Computed values

r2SCAN+rVV10 predicts that chalcopyrite silver indium ditelluride has a density of 5.93 g/cm³, an energy above competing phases of -20 meV/atom and a cohesive energy of 3.03 eV/atom. Measurements on it find a density of 6.12 g/cm³ (chalcopyrite, X-ray) and a cohesive energy of 2.68 eV per atom (heat of atomization).